DFT results

a free-standing (101) film of 6 cation layers cut from tetragonal (P42/nmc) Hf0.5Zr0.5O2, indexed on a 3.6 × 3.6 × 5.2 Å cell, Hf and Zr in alternate planes, bare, doped with 2 Lu for Hf and 1 O vacancy per 45 Å² cell, dopants in the second cation layer | r2SCAN+rVV10 (remark: not checked against measurements) | average effective coordination number (ECN) of lutetium atoms 7.5 | average Lu bond length 2.276 Å | average Bader charge of Lu 2.15 e | minimum distance between lutetium atoms 3.61 Å | minimum distance between Lu and the oxygen vacancy 4.05 Å | mean change in the vectors of bonds distant from the dopant sites 0.02 Å